1. stannite-type CFTSe (110) surface: DFT-r2SCAN (remark: may be polar) surface energy 0.4 J/m²